First-principles data

| Formula | Symmetry | Case | Theory | Remark | Core-level Si 2p binding-energy shift (relative to the perfect crystal) [eV] |
|---|---|---|---|---|---|
| diamond cubic Si | Fd-3m | Te on Si's site, charge 0, atom: Si with 3 Si at 2.34 Å and 1 Te at 2.64 Å, 2.6 Å from the defect | PBEsol ΔSCF on r2SCAN geometries | such values missed their lab check; one k-point can split like atoms by about 0.3 eV; the frozen core may make Si's shifts 10 to 20% too large; less sure, as charge may have moved towards the hole | 0.33 |